First-principles data

Within PW6B95-D3(BJ)//ωB97X-D3(BJ), the gas-phase insertion Pt(CH3)2(cod) + SiF2 → Pt(SiF2CH3)(CH3)(cod) (cod: 1,5-cyclooctadiene) (remark: the same calculation in ωB97M-V missed its lab check on activation energies) is found to have an activation enthalpy at 298 K (from separated reactants, singlet path) of -35.5 kJ/mol.